MnS2 (R-3m)
functional: r2SCAN+rVV10
total magnetic moment per atom: 1.00 μB/atom